{"compound": "K₂MgH₂F₂", "space_group": "I4/mmm", "method": "PBE", "remark": "doubtful", "hole effective mass (harmonic mean over directions) [m_e]": 2.577}
{"compound": "Cs₃KPt₂C₄", "space_group": "P3m1", "method": "PBE", "remark": "doubtful", "hole effective mass (harmonic mean over directions) [m_e]": 0.386}
{"compound": "BaCaMo2O8", "space_group": "I-4", "method": "PBE", "remark": "doubtful", "hole effective mass (harmonic mean over directions) [m_e]": 2.513}
{"compound": "TiS3", "system": "sheet", "method": "r2SCAN+D3(BJ)-ATM", "hole effective mass (harmonic mean over directions) [m_e]": 0.470}
{"compound": "Cs2LiGaCl6", "space_group": "R-3m", "method": "r2SCAN+D3(BJ)", "hole effective mass (harmonic mean over directions) [m_e]": 1.605}
{"compound": "In₂AlGa₃N₆", "space_group": "Cm", "method": "PBEsol+D3(BJ)", "hole effective mass (harmonic mean over directions) [m_e]": 0.396, "mixing enthalpy with respect to Cm InGa₂N₃ and Cm InAl₂N₃ [meV per atom]": -0.979}
{"compound": "ScGa₃Al₂N₆", "space_group": "Cm", "method": "PBEsol", "hole effective mass (harmonic mean over directions) [m_e]": 1.524}
{"compound": "KAgAlF₅", "space_group": "Pmmm", "method": "PBEsol", "remark": "doubtful", "hole effective mass (harmonic mean over directions) [m_e]": 4.913}
{"compound": "AlGaS₃", "space_group": "R3c", "method": "PW91", "hole effective mass (harmonic mean over directions) [m_e]": 0.635}
{"compound": "InGa₂AlO₆", "space_group": "R3", "method": "PBEsol", "hole effective mass (harmonic mean over directions) [m_e]": 1.591}
{"compound": "SnGe₂Te₂Se", "space_group": "P1", "method": "PBEsol", "remark": "doubtful: the gap is so narrow that the bands may be inverted", "hole effective mass (harmonic mean over directions) [m_e]": 0.084}
{"compound": "In₂GaAlO₆", "space_group": "Cm", "method": "LDA", "remark": "doubtful", "hole effective mass (harmonic mean over directions) [m_e]": 8.444}
{"compound": "InGaAl₂O₆", "space_group": "R3", "method": "r²SCAN", "hole effective mass (harmonic mean over directions) [m_e]": 1.830}
{"compound": "Bi₂Sb₂STe₅", "space_group": "Cm", "method": "r²SCAN", "remark": "doubtful: the gap is so narrow that the bands may be inverted", "hole effective mass (harmonic mean over directions) [m_e]": 0.069}
{"compound": "Hf₃S₅Se", "space_group": "Cm", "system": "2D sheet, 2 layers", "method": "GLLB-SC", "hole effective mass (harmonic mean over directions) [m_e]": 0.278}
{"compound": "Si₄C₂SnGe", "space_group": "Pm", "method": "GFN1-xTB (tight binding)", "remark": "doubtful: the gap is so narrow that the bands may be inverted", "hole effective mass (harmonic mean over directions) [m_e]": 0.464}
{"compound": "MoSeTe", "space_group": "P6₃mc", "method": "LDA", "hole effective mass (harmonic mean over directions) [m_e]": 1.129, "Hill shear modulus [GPa]": 39.85, "Hill Young's modulus EH [GPa]": 95.09, "elastic stiffness c11 [GPa]": 168.7, "elastic stiffness c12 [GPa]": 38.40}
{"compound": "BaSrZrTiO6", "space_group": "I-4", "method": "PBEsol", "remark": "doubtful", "hole effective mass (harmonic mean over directions) [m_e]": 1.413}
{"compound": "GaAl₅Sb₃As₃", "space_group": "Pm", "method": "mBJ", "hole effective mass (harmonic mean over directions) [m_e]": 0.239}
{"compound": "WMoTe₄", "space_group": "Cm", "system": "2D sheet, 1 layer", "method": "GLLB-SC", "hole effective mass (harmonic mean over directions) [m_e]": 0.534}
{"compound": "ZrGeSi₄N₈", "space_group": "Pm", "method": "GFN1-xTB (tight binding)", "remark": "doubtful", "hole effective mass (harmonic mean over directions) [m_e]": 2.268}
{"compound": "CsRbMg₂Br₃I₃", "space_group": "P6̄m2", "method": "BLYP+D3", "hole effective mass (harmonic mean over directions) [m_e]": 1.010, "Hill shear modulus [GPa]": 9.74, "Hill Young's modulus EH [GPa]": 25.13, "elastic stiffness c11 [GPa]": 35.11, "elastic stiffness c12 [GPa]": 12.67, "elastic stiffness c13 [GPa]": 8.89}
{"compound": "Ge2SSe", "space_group": "P21/m", "system": "sheet, 2 layers", "method": "LDA", "hole effective mass (harmonic mean over directions) [m_e]": 0.311}
{"compound": "Ba₃TaNbO₈", "space_group": "R3m", "method": "PBE", "remark": "doubtful", "hole effective mass (harmonic mean over directions) [m_e]": 2.622}